Simulation summary

1. Sc2SbS (Pnma), (102) surface: r2SCAN meta-GGA E_surf 0.95 J/m2
2. BeTe (F-43m): r²SCAN+rVV10 largest eigenvalue of κ_lat (r2SCAN, phonon BTE, T = 300 K) 83.41 W m⁻¹ K⁻¹
3. HfGe2O6 (C2/c, no. 15): HSE06 hybrid DFT low-frequency dielectric constant 7.8
4. Hf3TaN2 (Cmcm, no. 63): r2SCAN meta-GGA plasma frequency anisotropy ω_p,mid/ω_p,max along the principal axes 0.58, flat-surface solar absorptance 48 %, visible light transmittance of a film 10 nm thick 33 %, plasmonic quality factor −ε_1/ε_2 at 633 nm 0.00, reflectance at 633 nm 44 %, polarised reflectance contrast ΔR at 633 nm 5 points
5. Sr4BiO7 (P2_1, no. 4): HSE06 hybrid DFT (remark: without scattering by spins) κ_lat (a axis, 300 K, HSE06 BTE) 1.80 W m⁻¹ K⁻¹, phononic thermal conductivity κ_ph parallel to the crystallographic b axis at 300 K from the BTE at the HSE06 level 1.50 W m⁻¹ K⁻¹, HSE06 κ_ph(300 K) along the crystallographic c axis from the Peierls–Boltzmann equation 1.74 W m⁻¹ K⁻¹, HSE06-BTE average κ_lat at 300 K with no isotope scattering 1.67 W m⁻¹ K⁻¹, lattice thermal conductivity along the most conductive direction at 300 K from the Boltzmann transport equation with HSE06 1.82 W m⁻¹ K⁻¹
6. kesterite Cu2ZnSiS4 (I-4, no. 82): AMSET without the carriers' screening of phonons (r²SCAN's bands fitted to HSE06's, with spin-orbit coupling) ratio of POP to total scattering rate for electrons in the pristine crystal at T = 300 K 90 %, AMSET n-type PF_best/PF_worst at 300 K and the optimal doping for the best axis 1.5, maximum n-type power factor along the best axis at 300 K (AMSET) 6.3 μW/(cm K²), n-type electrical conductivity from AMSET at a carrier density of 10¹⁹ cm⁻³ and T = 300 K 162 S/cm, AMSET-calculated mobility at 300 K for an electron concentration of 10¹⁹ cm⁻³ 101 cm²/Vs
7. Ge3Te4 (R-3m): HSEsol net spin moment 0.00 μ_B/atom
8. rock-salt MgS (Fm-3m, no. 225): HSE06 hybrid DFT calculated direct gap E_g^dir 4.82 eV
9. SrPbO2 (P2_1/m, no. 11): r²SCAN+rVV10 formation energy -2.13 eV per atom
10. wurtzite-stannite Cu2CdGeS4 (Pmn21), temperature: 300, mass of: Cu, mass: 107.9: Boltzmann equation in r²SCAN, with Cu's mass set to 107.9 average lattice thermal conductivity at 300 K (BTE, r2SCAN) with the atomic mass of one element changed 3.39 W m⁻¹ K⁻¹, largest eigenvalue of κ_lat (r2SCAN, phonon BTE, T = 300 K, one element's mass altered) 3.66 W m⁻¹ K⁻¹, lattice thermal conductivity along the least conductive direction at 300 K (BTE, r2SCAN, one element's atomic mass modified) 2.92 W m⁻¹ K⁻¹, κ_L,max/κ_L,min at 300 K (r²SCAN, BTE, mass of one element modified) 1.25, isotopically pure average lattice thermal conductivity at 300 K (r2SCAN, BTE, one element's mass changed) 3.43 W m⁻¹ K⁻¹, mean phonon Γ/ω at 300 K (r2SCAN BTE, atomic mass of one species altered) 2.05 %
11. BaNdGaO4 (P2_12_12_1, no. 19): DD-r²SCANH (remark: 4f levels left out) bandgap difference (lowest direct − fundamental, DD-r2SCANH) 0.02 eV
12. La5Ru2 (C2/c, no. 15): r2SCAN meta-GGA G-modulus 14 GPa, tensile modulus 38 GPa
13. Al2BiAs (I-42d, no. 122): strained cells' stresses (r²SCAN+rVV10) longitudinal elastic constant c_l (input to AMSET) 106 GPa
14. Ti2Cu (I4/mmm): r2SCAN meta-GGA ρ_ph(300 K) along the best-conducting direction (r2SCAN, SOC-corrected where applicable) 25.78 μΩ cm, phonon-limited mass resistivity at 300 K 155.6 μΩ cm g/cm³
15. Na2PtS3 (C2/m, no. 12): r²SCAN+rVV10 V/N 18.9 A^3/atom
16. cinnabar-type HgSe: Boltzmann transport at a constant relaxation time (r²SCAN's bands fitted to HSE06's, with spin-orbit coupling) ratio of the maximum n-type power factor along the best axis to the worst-axis power factor at the same carrier concentration and 600 K 1.4, peak σS² along the most favourable axis relative to σS² along the least favourable axis at equal p-type doping (600 K) 1.7, hole complexity factor at 600 K and p = 10²¹ cm⁻³ 2.1
17. Na5UO5 (C2/m, no. 12), temperature: 300: Boltzmann equation in r²SCAN (remark: without scattering by spins) κ_l,avg at T = 300 K (r²SCAN) 2.81 W m⁻¹ K⁻¹, lattice thermal conductivity along the least conductive direction at 300 K (BTE, r2SCAN) 2.44 W m⁻¹ K⁻¹, ratio of κ_L in the most conductive direction to that in the least conductive at 300 K (Boltzmann transport, r²SCAN) 1.37
18. W3MoS8 (P-6m2, no. 187): rev-vdW-DF2 net spin moment 0.00 μ_B/atom
19. ScNbSi(001) surface (P4/nmm, no. 129): r2SCAN meta-GGA E_surf 1.17 J/m2
20. MgGeTeO6 (P-31c, no. 163): HSE06 hybrid DFT V/N 10.8 A^3/atom
21. LiNd2S3(001) surface (C2/m, no. 12): r2SCAN meta-GGA vacuum work function 2.21 eV
22. TlYTe4 (P4/nbm, no. 125): HSE06 hybrid DFT κ_lat (a axis, 300 K, HSE06 BTE) 0.75 W m⁻¹ K⁻¹, phononic thermal conductivity κ_ph parallel to the crystallographic b axis at 300 K from the BTE at the HSE06 level 0.75 W m⁻¹ K⁻¹, HSE06 κ_ph(300 K) along the crystallographic c axis from the Peierls–Boltzmann equation 0.22 W m⁻¹ K⁻¹, mean free path above which phonons carry half of the heat at 300 K (Boltzmann transport, HSE06) 5.7 nm, HSE06-BTE average κ_lat at 300 K with no isotope scattering 0.58 W m⁻¹ K⁻¹, four-phonon scattering rate normalized to the total rate for heat-carrying phonons at 300 K (BTE at the HSE06 level) 18.8 %
23. Hf5ZrN3 (C2/m, no. 12): r2SCAN meta-GGA rms Fermi velocity 4.84 10⁵ m/s, plasma energy along the a direction 4.18 eV, unscreened plasma frequency along b 3.06 eV, c-axis plasma frequency 3.57 eV
24. SrCr2O4 (Pmmn): r2SCAN meta-GGA formation energy -2.69 eV per atom
25. Sr2FeAlO6 (P4/mmm): Meep, on r²SCAN wire-grid polarisation extinction ratio for 248 nm light 4.8 dB, wire-grid transmission for the passed polarisation at 248 nm 64 %
26. DyMnO3 (Pnma, no. 62): r²SCAN+U (remark: 4f moments left out) net spin moment 0.80 μ_B/atom
27. BaSrNiWO6 (F-43m, no. 216): r²SCAN+U compression modulus 150 GPa
28. Ba4InTaO8 (Cmmm, no. 65): r2SCAN meta-GGA crystal density 6.97 g cm⁻³, energy relative to the most stable decomposition products -33 meV/atom, cohesive energy 5.89 eV per atom
29. Cu2GeTe2Se (Cmc2_1, no. 36): HSE06 hybrid DFT calculated bandgap energy 0.43 eV
30. CuBe2GaSe4 (I-4, no. 82): r²SCAN with independent particles and HSE06's gap spread in the absorption edge across light polarizations 0.01 eV, high-frequency dielectric constant ε_∞ in the independent-particle approximation 6.40
31. NbFe3Ni12 (P4/mmm, no. 123): r2SCAN meta-GGA crystal density 8.97 g cm⁻³, energy relative to the most stable decomposition products 23 meV/atom, cohesive energy 4.91 eV per atom, DOS at E_F 0.56 per eV per atom
32. Ti3SiN2 (P6_3/mmc, no. 194): DFT (PBEsol) formation energy -1.55 eV per atom